DFT-r2SCAN predicts that a silicon dangling bond backed by two Si and one Ge near the interface of HfO2/SiO2 on Si0.75Ge0.25(001) biaxially strained to Si (0.4 Å into the Si0.75Ge0.25 from interface 1, the upper (001) face of Si0.75Ge0.25 against SiO2, total charge +1, reaction: Si-H + H in a bond of the channel → bare Si + H2) (remark: one path at one site in one model; the reactants have a lower arrangement; the same calculation in HSE06 missed its lab check) has an initial state energy (EIS) with respect to the isolated neutral DB, gaseous H2 and a hole at the Si0.75Ge0.25 valence band edge of 0.03 eV. HISS gives a Si dangling bond (backed by three Si, a centre of the Pb family) near the interface of SiO2/Si0.75Ge0.25(110) interface with the Si0.75Ge0.25 strained to Si (0.7 Å into the Si0.75Ge0.25 from interface 2, total charge +1, reaction: Si-H + H in a bond of the channel → bare Si + H2) (remark: one path at one site in one model; the H2 is bound to the site; an end point may not be fully relaxed; the same calculation in HSE06 missed its lab check) an initial state energy (EIS) with respect to the isolated neutral DB, gaseous H2 and a hole at the Si0.75Ge0.25 valence band edge of -0.39 eV, a ΔE of the transition state vs. lone neutral DB, free H2 and one hole at E_VBM(Si0.75Ge0.25) of 0.63 eV and an energy of the reaction end point, taking the isolated charge-neutral dangling bond plus H2(g) plus a hole at the Si0.75Ge0.25 VBM as zero of -0.12 eV.